RhAlCl6, Pt substituting for Rh in a sheet, 1 in 4
functional: GAM
remark: doubtful: it includes the strain energy of another functional's geometry
substitutional energy: 1.09 eV

Si11C3 [Cm, monoclinic], antimony atom occupying a silicon lattice site (site 7 of 11), site fraction 1/33
functional: HSE
remark: doubtful: it includes the strain energy of another functional's geometry
substitutional energy: 1.59 eV

Cu2SnTe3 [Cm, monoclinic], silicon atom occupying a copper lattice site, site fraction 1/10
functional: GGA-PBEsol
substitutional energy: 1.65 eV

Co2HfSi2 [I4/mmm, tetragonal], iridium atom occupying a hafnium lattice site, site fraction 1/5
functional: r²SCAN
substitutional energy: 3.47 eV

Zr3Au2In [P4/mmm], W substituting for Zr (next to 4 Au, 4 In and 4 Zr), 1 in 12
functional: r²SCAN
remark: doubtful
substitutional energy: 2.34 eV

HgZn3Te4 [Pmn21, orthorhombic], bismuth atom occupying a tellurium lattice site (site 1 of 3), site fraction 1/16
functional: DFT-LDA
remark: doubtful: it includes the strain energy of another functional's geometry
substitutional energy: 1.61 eV

L21 TiCu2Al, palladium atom occupying a copper lattice site, site fraction 1/16
functional: r²SCAN
remark: doubtful
substitutional energy: -1.08 eV

Y2Pd3ZnSi4 [P-4m2, tetragonal], copper atom occupying a palladium lattice site (5-fold site), site fraction 1/12
functional: GGA-PBEsol
substitutional energy: 0.92 eV

Cs2PbZn2S4 [C2/m, monoclinic], antimony atom occupying a sulfur lattice site (3-fold site), site fraction 1/12
functional: WC
remark: doubtful: it includes the strain energy of another functional's geometry
substitutional energy: 2.91 eV

In4Ga3AlSb8 [Pm], Si substituting for Ga (site 1 of 3), 1 in 6
functional: AM05
remark: doubtful: it includes the strain energy of another functional's geometry
substitutional energy: 1.14 eV

Y4CuSn8 [Pmm2], Lu substituting for Y (site 2 of 4), 1 in 8
functional: GGA-PBEsol
substitutional energy: 0.41 eV

ZnTe (zinc telluride) [F-43m, cubic], tungsten atom occupying a zinc lattice site, site fraction 1/16
functional: SCAN+rVV10
remark: doubtful: it includes the strain energy of another functional's geometry
substitutional energy: 4.86 eV

Nb2WSi3C6 [P3m1, trigonal], tin atom occupying a carbon lattice site (site 1 of 6), site fraction 1/24
functional: vdW-DF2
substitutional energy: 6.36 eV

Ta2GaC MAX phase, scandium atom occupying a tantalum lattice site, site fraction 1/16
functional: r2SCAN+rVV10
substitutional energy: -0.81 eV

ilmenite-type lithium metaniobate [R-3, rhombohedral], iridium atom occupying a niobium lattice site, site fraction 1/8
functional: r2SCAN+rVV10
substitutional energy: 8.51 eV

ZrB2 (zirconium boride) [P-3m1, trigonal], sodium atom occupying a zirconium lattice site, site fraction 1/18
functional: OFR2
remark: doubtful: it includes the strain energy of another functional's geometry
substitutional energy: 4.37 eV

InGaAlN3 [Cc, monoclinic], zinc atom occupying an indium lattice site, site fraction 1/6
functional: GGA-PBEsol
substitutional energy: 1.51 eV

chalcopyrite silver gallium ditelluride, mercury atom occupying a gallium lattice site, site fraction 1/8
functional: DFT-LDA
substitutional energy: 0.87 eV

WSnS2Te2 [Cm, monoclinic], antimony atom occupying a tellurium lattice site (9-fold site), site fraction 1/12
functional: HSE
remark: doubtful: it includes the strain energy of another functional's geometry
substitutional energy: -0.20 eV

NiPt [C2/m, monoclinic], zinc atom occupying a nickel lattice site (next to 4 Ni and 8 Pt), site fraction 1/16
functional: MACE-MPA-0 (machine-learned potential)
substitutional energy: -0.83 eV

C15 ScAl2 [Fd-3m], Ge substituting for Al, 1 in 16
functional: GGA-PBEsol
substitutional energy: -0.18 eV

ZnN6 [C2, monoclinic], thallium atom occupying a zinc lattice site, site fraction 1/4
functional: AM05
remark: doubtful: it includes the strain energy of another functional's geometry
substitutional energy: 2.07 eV

Ca3SiO [Imma, orthorhombic], palladium atom occupying a calcium lattice site (10-fold site), site fraction 1/18
functional: GGA-PBEsol
substitutional energy: 1.80 eV

Ca2CoSi2O7 [P-421m], Na substituting for Ca, 1 in 8
functional: r²SCAN
substitutional energy: 3.15 eV